Calculated properties

Q: What does r2SCAN meta-GGA give for Pd14AuAl intermetallic [Amm2]?
A: The dNN(Pd–Al) is 2.72 Å, the Pd–Pd nearest-neighbor distance is 2.73 Å and the dNN(Pd–Au) is 2.75 Å.

Q: What does r2SCAN+rVV10 give for GeP [R3m]?
A: The dNN(Ge–P) is 2.34 Å.

Task: estimate the r2SCAN meta-GGA result for RhGa5 [I4/mcm].
Answer: dNN(Rh–Ga) 2.40 Å

Q: What does r2SCAN+rVV10 give for Ca3InAs3 [Pnma]?
A: The dNN(In–As) is 2.65 Å and the dNN(Ca–As) is 2.90 Å.

Q: What does r2SCAN meta-GGA give for Np3As4 (neptunium arsenide) [I-43d]?
A: The dNN(Np–As) is 2.95 Å.

Q: What does r2SCAN meta-GGA give for CuAg4S2 (copper silver sulfide) [R-3m]?
A: The dNN(Cu–S) is 2.25 Å, the dNN(Ag–S) is 2.61 Å and the dNN(Cu–Ag) is 2.71 Å.

Q: What does r2SCAN meta-GGA give for Co5RuGa6 [Cmmm]?
A: The dNN(Co–Ga) is 2.46 Å and the dNN(Ru–Ga) is 2.52 Å.

Task: estimate the r2SCAN meta-GGA result for Al2EuAs2O7 [R32].
Answer: dNN(Al–O) 1.69 Å, dNN(As–O) 1.79 Å and dNN(Eu–O) 2.59 Å